Simulation summary

| compound | case | method | ¹⁷O isotropic hyperfine coupling constant [MHz] | ¹⁷O anisotropic hfi parameter (A∥ − a)/2 [MHz] | ¹⁷O quadrupolar coupling constant C$_{Q}$ [MHz] | site spin magnetisation (Voronoi-cell integration) [electrons] |
|---|---|---|---|---|---|---|
| m-hafnium(IV) oxide | Ti$_\text{Hf}$-Zr$_\text{Hf}$ complex, charge -2, spin 1, about C1 symmetry, nucleus: O with 3 Hf at 2.09 to 2.18 Å and 1 Ti at 2.29 Å, 2.29 Å from the atom with the most spin | DD-PBE0 on HSE06 geometries | 1.66 | 0.48 | -0.59 | 0.029 |